Computed values

- S-substituted N dangling bond (three Ga back-bonds) near the Al2O3/GaN(0001) interface, 1.2 Å from the Al2O3/N-face GaN(000-1) interface (interface 2), on the GaN side: r2SCAN (remark: one site in one model; not checked against measurements) passivation reaction energy (negative if exothermic) exchanging atoms with orthorhombic S8 and N2 molecules (Fermi level at mid-gap of GaN) -1.63 eV